Calculated properties

CsMgAgSe₂ [Cmme]
functional: PBEsol
wavenumber of the lowest-lying optical phonon at the Brillouin zone centre (negative if imaginary): 21.46 1/cm
direction-averaged optical dielectric constant: 5.168
isotropically averaged refractive index n(λ → ∞): 2.273